Computed values

1. V3Si2O8 (space group Cmce, #64): DFT (r2SCAN) maximum atomic magnetic moment μ_max 1.77 μ_B, spontaneous magnetization 0.00 T, energy of the lowest non-ferromagnetic order relative to the ferromagnetic state -118 meV per magnetic atom
2. lanthanum manganese germanide (LaMnGe2) (space group Cmcm, #63): DFT (r2SCAN) E_f -0.68 eV/atom